Computed values

Calculations on the gas-phase reaction AlH2(Me-amd) → AlH2(CH3) + CH3NCNCH3 (Me-amd: N,N'-dimethylacetamidinate) with transition-state theory on ωB97M-V//PBE0-D3(BJ) with Lindemann falloff (remark: this method missed its lab check on main-group rates; the saddle lies below the separated products; a bond opens before this saddle, over an unknown barrier) yield a log10 of an upper bound on the rate constant in s⁻¹ (300 °C, in 100 Pa of N2) of -9.9.

With a collision-limit estimate on CCSD(T)//PBE0-D3(BJ) with Lindemann falloff, we obtain for the gas-phase reaction Al(CH3)2I → Al(CH3)2 + I (remark: not checked against measurements) a log10 of an upper bound on the rate constant in s⁻¹ (300 °C, in 100 Pa of N2) of -16.8.

With a collision-limit estimate on PBE0-D3(BJ) with Lindemann falloff, we obtain for the gas-phase reaction SiBrI3 → SiBrI2 + I (remark: not checked against measurements) a log10 of an upper bound on the rate constant in s⁻¹ (300 °C, in 100 Pa of N2) of -8.9.

Calculations on the gas-phase reaction cyclo[C(CH(CH3)2)CH2CH2CH(CH3)CH2CH] → cyclo[C(CH(CH3)2)CH2CH2CH(CH3)CHCH] + H with a collision-limit estimate on ωB97M-V//PBE0-D3(BJ) with Lindemann falloff (remark: not checked against measurements) yield a log10 of an upper bound on the rate constant in s⁻¹ (300 °C, in 100 Pa of N2) of -14.9.

With a collision-limit estimate on PBE0-D3(BJ) with Lindemann falloff, we obtain for the gas-phase reaction Al(N(CH3)2)2Cl → Al(N(CH3)2)Cl + N(CH3)2 (remark: not checked against measurements) a log10 of an upper bound on the rate constant in s⁻¹ (300 °C, in 100 Pa of N2) of -12.7.

Calculations on the gas-phase reaction MoO2Cl2 → MoO2Cl + Cl with a collision-limit estimate on CCSD(T)//PBE0-D3(BJ) with Lindemann falloff (remark: not checked against measurements) yield a log10 of an upper bound on the rate constant in s⁻¹ (300 °C, in 100 Pa of N2) of -20.5.

With a collision-limit estimate on ωB97M-V//PBE0-D3(BJ) with Lindemann falloff, we obtain for the gas-phase reaction Ru(PhEt)(chd) → Ru(chd) + PhEt (PhEt: ethylbenzene, chd: 1,3-cyclohexadiene) (remark: not checked against measurements; unsure, as CCSD(T) disagrees) a log10 of an upper bound on the rate constant in s⁻¹ (300 °C, in 100 Pa of N2) of -7.7.

Calculations on the gas-phase reaction Zn(N(CH3)2)(C2H5) → Zn(N(CH3)2) + C2H5 with a collision-limit estimate on ωB97M-V//PBE0-D3(BJ) with Lindemann falloff (remark: not checked against measurements) yield a log10 of an upper bound on the rate constant in s⁻¹ (300 °C, in 100 Pa of N2) of -7.5.

With a collision-limit estimate on CCSD(T)//PBE0-D3(BJ) with Lindemann falloff, we obtain for the gas-phase reaction Al(N(CH3)2)2Cp → Al(N(CH3)2)Cp + N(CH3)2 (remark: not checked against measurements) a log10 of an upper bound on the rate constant in s⁻¹ (300 °C, in 100 Pa of N2) of -12.4.

With a collision-limit estimate on ωB97M-V//PBE0-D3(BJ) with Lindemann falloff, we obtain for the gas-phase reaction Al(acac)I2 → Al(CH3C(O)CHC(CH2)O)I2 + H (acac: acetylacetonate) (remark: not checked against measurements) a log10 of an upper bound on the rate constant in s⁻¹ (300 °C, in 100 Pa of N2) of -18.9.

Calculations on the gas-phase reaction Al(Me-amd)I2 → Al(CH3NC(CH3)NCH2)I2 + H (Me-amd: N,N'-dimethylacetamidinate) with a collision-limit estimate on CCSD(T)//PBE0-D3(BJ) with Lindemann falloff (remark: not checked against measurements) yield a log10 of an upper bound on the rate constant in s⁻¹ (300 °C, in 100 Pa of N2) of -17.8.

Calculations on the gas-phase reaction SiF2(CH3)2 → SiF2CH3 + CH3 with a collision-limit estimate on CCSD(T)//PBE0-D3(BJ) with Lindemann falloff (remark: not checked against measurements) yield a log10 of an upper bound on the rate constant in s⁻¹ (300 °C, in 100 Pa of N2) of -18.4.

Calculations on the gas-phase reaction CHCCHCCHCHO → CHCCCCHCHO + H with a collision-limit estimate on r2SCAN-D4//PBE0-D3(BJ) with Lindemann falloff (remark: not checked against measurements) yield a log10 of an upper bound on the rate constant in s⁻¹ (300 °C, in 100 Pa of N2) of -11.1.

Calculations on the gas-phase reaction WO2F2 → WOF2 + O with a collision-limit estimate on ωB97M-V//PBE0-D3(BJ) with Lindemann falloff (remark: not checked against measurements; the products need a change of spin) yield a log10 of an upper bound on the rate constant in s⁻¹ (300 °C, in 100 Pa of N2) of -42.8.

With a collision-limit estimate on ωB97M-V//PBE0-D3(BJ) with Lindemann falloff, we obtain for the gas-phase reaction Mo(CH2CHCH2)Cp(CO)2 → Mo(CH2CHCH2)(CO)2 + Cp (remark: not checked against measurements; a ground state's spin is unsure) a log10 of an upper bound on the rate constant in s⁻¹ (300 °C, in 100 Pa of N2) of -22.1.

With a collision-limit estimate on r2SCAN-D4//PBE0-D3(BJ) with Lindemann falloff, we obtain for the gas-phase reaction Co(acac)3 → Co(acac)2 + acac (acac: acetylacetonate) (remark: not checked against measurements; the products need a change of spin) a log10 of an upper bound on the rate constant in s⁻¹ (300 °C, in 100 Pa of N2) of 0.7.